r²SCAN+SOC predicts that Be₂Zn₄Se₂Te₃S (Cm) (remark: doubtful: it includes the strain energy of another functional's geometry) has an energy of mixing from BeZn2SeTe2 and BeZn2SeS2 in the P3m1 structure of 6.074 meV/atom. r²SCAN+SOC gives Be₂Zn₄Se₂TeS₃ (Cm) (remark: doubtful: it includes the strain energy of another functional's geometry) an energy of mixing from BeZn2SeTe2 and BeZn2SeS2 in the P3m1 structure of 5.322 meV/atom.